* Sr2SI2 (#166): r2SCAN with spin–orbit coupling valence-band spin splitting Δv 0.00 meV, VB spin-splitting coefficient α 0.00 eV Å, conduction band spin-splitting energy 0.00 meV, coefficient α of the linear-in-k spin splitting in the conduction band 0.00 eV Å
* In3NiMg3Ge2 (#189): r2SCAN meta-GGA n(Ni 3d) per atom summed over filled states 9.0, DOS-weighted average of E − EF over occupied Ni 3d states -2.04 eV, n(In 5s) per atom summed over filled states 1.2, DOS-weighted average of E − EF over occupied In 5s states -6.16 eV, n(In 5p) per atom summed over filled states 2.5, DOS-weighted average of E − EF over occupied In 5p states -3.93 eV